r2SCAN+D3(BJ) run on Ta2MoVS8 in Pmm2, neutral H interstitial, 24-atom cell finished: maximum host-atom displacement = 0.158 Å
PBEsol run on chromium selenide Cr7Se8 in C2/m, neutral interstitial N, 30-atom cell finished: maximum host-atom displacement = 0.601 Å
r²SCAN run on calcium hafnium tantalum nitride Ca2HfTaN4 in P2/m, neutral N self-interstitial, 32-atom cell finished: maximum host-atom displacement = 0.468 Å
r²SCAN run on gallium aluminum phosphide GaAl7P8 in P3m1, neutral interstitial Li, 48-atom cell finished: maximum host-atom displacement = 0.127 Å
r²SCAN run on TiTaAl4 in Cmcm, neutral N interstitial, 36-atom cell finished: maximum host-atom displacement = 0.103 Å
r2SCAN+D3(BJ) run on zirconium titanium telluride Zr3TiTe8 in C2/m, neutral interstitial F, 24-atom cell finished: maximum host-atom displacement = 0.407 Å
PBEsol run on CsMg4PAs2 in P4/mmm, neutral Cs interstitial, 32-atom cell finished: maximum host-atom displacement = 1.698 Å
r²SCAN run on Ti3Ta3C4Si2 in P-3m1, neutral interstitial N, 48-atom cell finished: maximum host-atom displacement = 0.111 Å
r²SCAN run on intermetallic Nb4Rh in R-3m, neutral interstitial C, 35-atom cell finished: maximum host-atom displacement = 0.365 Å
r²SCAN run on RbInMo2O8 in P-3m1, neutral Rb interstitial, 36-atom cell finished: maximum host-atom displacement = 0.130 Å
r²SCAN run on Y2ScNiCu2Al3 in Amm2, neutral Al self-interstitial, 36-atom cell finished: maximum host-atom displacement = 2.501 Å
r²SCAN run on strontium zinc antimonide SrZn3Sb3 in R-3, neutral Zn self-interstitial, 28-atom cell finished: maximum host-atom displacement = 0.308 Å
r²SCAN run on hafnium tantalum carbide HfTa3C2 in P6_3/mmc, neutral interstitial O, 48-atom cell finished: maximum host-atom displacement = 0.041 Å
r²SCAN run on francium silver fluoride Fr2AgF6 in Fm-3m, neutral interstitial Cu, 36-atom cell finished: maximum host-atom displacement = 0.714 Å
r²SCAN run on tantalum vanadium carbide Ta4V2C3 in P3m1, neutral Ta self-interstitial, 36-atom cell finished: maximum host-atom displacement = 0.297 Å
r²SCAN run on intermetallic Au8Cu in I4/mmm, neutral interstitial O, 27-atom cell finished: maximum host-atom displacement = 0.420 Å
r²SCAN run on strontium zinc gallium germanide Sr2ZnGa4Ge3 in P-4m2, neutral Zn self-interstitial, 40-atom cell finished: maximum host-atom displacement = 2.442 Å
r²SCAN run on BaMg2Sb2 in C2/c, neutral O interstitial, 40-atom cell finished: maximum host-atom displacement = 0.404 Å
r²SCAN run on Mg14Ge5O24 in Pbam, neutral O vacancy (site 3 of 9), 86-atom cell finished: maximum host-atom displacement = 0.192 Å
r²SCAN run on ruthenium silver bismuth oxide RuAgBi2O6 in R3, neutral interstitial F, 30-atom cell finished: maximum host-atom displacement = 1.141 Å
r²SCAN run on Cu3P2O8 in R3, neutral O vacancy (2-fold site), 26-atom cell (remark: not the ground state) finished: maximum host-atom displacement = 0.589 Å
r²SCAN run on Ca3Ag2Al9 in C2/m, neutral N interstitial, 28-atom cell finished: maximum host-atom displacement = 0.408 Å
r²SCAN run on ZrWN in P4/nmm, neutral Zr vacancy, 24-atom cell finished: maximum host-atom displacement = 0.183 Å
r²SCAN run on In2Ga2AlN5 in Cm, neutral N interstitial, 30-atom cell finished: maximum host-atom displacement = 0.714 Å
r²SCAN run on intermetallic AuAl7 in Fm-3m, neutral interstitial C, 64-atom cell finished: maximum host-atom displacement = 0.070 Å
r²SCAN run on RhPtNiAl3 in P4mm, neutral N interstitial, 24-atom cell finished: maximum host-atom displacement = 0.360 Å
PBEsol run on cadmium mercury zinc telluride Cd3Hg2ZnTe6 in P1, neutral interstitial F, 36-atom cell finished: maximum host-atom displacement = 0.337 Å
r²SCAN run on hafnium zirconium tungsten carbide HfZr3WC5 in R3m, neutral antisite Hf on the Zr sublattice (site 2 of 3), 30-atom cell (remark: doubtful: the cells may differ in a second way, such as a distortion that only some of them made, so their differences needn't come from the stated change) finished: maximum host-atom displacement = 0.101 Å
r2SCAN+D3(BJ) run on hafnium zirconium niobium sulfide Hf2Zr2NbS10 in P-3m1, neutral Nb self-interstitial, 45-atom cell finished: maximum host-atom displacement = 0.112 Å
r²SCAN run on lithium barium ruthenium oxide LiBa3Ru2O9 in P-3m1, neutral Li self-interstitial, 30-atom cell finished: maximum host-atom displacement = 0.984 Å
PBEsol run on Ca4BiTe2I in I4/mmm, neutral Li interstitial, 32-atom cell finished: maximum host-atom displacement = 0.277 Å
r²SCAN run on rubidium molybdenum sulfide Rb4MoS4 in P-43m, neutral interstitial F, 36-atom cell finished: maximum host-atom displacement = 0.120 Å